First-principles data

When an In atom (bonded to 5 O; to 6 O without the defect; 2.34 Å from the defect) at an O vacancy (charge +2; the missing O was bonded to 2 In and 2 Zn; nearest metals Zn at 2.1 Å, In at 2.3 Å, In at 2.4 Å, Zn at 2.6 Å and Ga at 3.2 Å) in InGaZnO$_{4}$ in the amorphous phase is calculated with HSE06 on r2SCAN geometries (remark: such values missed their lab check, which had only other elements; a learned potential made the glass), the quadrupole coupling C_Q of ¹¹⁵In is -121 MHz.